* aluminium nitride in P6₃mc, wurtzite-type, compressed along [21̄1̄0] with transverse and shear stresses relaxed to zero: r2SCAN meta-GGA (remark: past the first instability in r2SCAN) transverse strain ε⊥ orthogonal to [0001] and the load under an applied compressive strain of 14% 3.5 %
* baddeleyite (zirconium(IV) oxide), W substitutional on Zr (W_{Zr}), charge -1, spin 3/2, about C1 symmetry, nucleus: O with 2 Zr at 2.00 to 2.15 Å and 1 W at 2.03 Å, 2.03 Å from the atom with the most spin: HSE06 hybrid DFT principal component of A(¹⁷O) with the smallest absolute value 0.93 MHz, intermediate-magnitude principal value of the ¹⁷O hyperfine tensor -1.68 MHz, largest-magnitude principal value of the ¹⁷O hyperfine tensor 4.38 MHz, core spin-polarisation contribution to A_iso(¹⁷O) 0.94 MHz